Simulation summary

single Ru adatom at an A step (square microfacet) of Ru(0001) whose edge carries In in every third site by PBEsol (remark: the same calculation in r2SCAN+rVV10 missed its lab check on metal adatoms; the added element's arrangement is assumed; one such structure, met by chance) => adsorption energy of the atom from vacuum, after it has incorporated into or reconstructed the surface -7.687 eV